MgIn14RuO24 (C2) by r²SCAN => calculated density 6.84 g/cc, energy relative to competing phases 35 meV/atom, cohesive energy E_c 4.57 eV/atom
Ta6Ir2Pt5Sn7 (P1) by r²SCAN => total magnetic moment per atom 0.00 μ_B/atom
MgAuGa (F-43m), (331) surface by r²SCAN => E_surf 0.93 J/m^2
Si18S35 (P1) by r²SCAN+rVV10 => atomic volume 21.8 Å³/atom
(10-14) double perovskite La2MgGeO6 surface by r²SCAN => IP 6.32 eV
Li13W15N28 (C2/m) by r²SCAN => atomic volume 9.5 Å³/atom
ScInSe2 (P63/mmc) by r²SCAN+rVV10 => total magnetic moment per atom 0.00 μ_B/atom
RaAc11Sb4Te8 (P-3m1) by r²SCAN+rVV10 => calculated density 7.64 g/cc, energy relative to competing phases 15 meV/atom, cohesive energy E_c 4.85 eV/atom, total DOS at the Fermi energy 0.48 per eV per atom
Lu5ScAl6O18 (Pmc21) by r²SCAN => ΔE_f -3.60 eV/atom
Ni5SnO8 (Cmmm) by r²SCAN+U => shear modulus of elasticity 81 GPa, Young's modulus (Y) 205 GPa
TiZn2Al (P4/mmm) by r²SCAN => bulk modulus K 116 GPa
W2MoAu2Si5 (P4/nmm) by r²SCAN => ΔE_f -0.23 eV/atom